DFT results

Al3GaN2AsSb (space group Pmm2) by PBEsol (remark: doubtful: the cell and its end members may not have kept one structure) → mixing enthalpy with respect to Pmm2 Al4N2AsSb and Pmm2 Ga4N2AsSb -74.16 meV/atom